wurtzite AlN, B atom occupying an Al lattice site adjacent to a S atom occupying a N lattice site, charge 0, spin 1/2, about Cs symmetry, nucleus: N with 1 B at 1.60 Å and 3 Al at 1.90 to 1.93 Å, 1.6 Å from the atom with the most spin, mean of 2 alike by DD-PBE0 on HSE06 geometries (remark: this charge is never the stable one) -> isotropic hyperfine parameter A_iso of ¹⁴N 15.5 MHz, axial part b of the ¹⁴N hyperfine interaction (A∥ = a_iso + 2b) 1.64 MHz, quadrupolar coupling constant C_Q for nitrogen-14 1.58 MHz, site spin magnetisation (Voronoi-cell integration) 0.042 electrons